DFT-r2SCAN gives an O atom (bonded to 1 In and 2 Ga; 3.81 Å from the defect) at interstitial H (charge -1; as a hydroxyl; nearest metals Ga at 2.4 Å, In at 2.7 Å, Ga at 2.7 Å, In at 2.9 Å and Ga at 3.2 Å) in non-crystalline InGaZnO4 formed by cooling at 3 kelvin per picosecond (remark: not checked against measurements; a learned potential made the glass; it may ionize in a larger cell; metals trap two of the electrons, and in HSE06 such forms are almost never as stable as charge +1; without the cell's charged background, about 0.2 eV higher per unit of positive charge; with the core hole its sign may differ) an initial-state O 1s binding-energy shift (relative to its element's mean in the defect-free film) of -0.11 eV and an initial-state O 1s binding-energy shift (relative to the same atom without the defect) of -0.03 eV.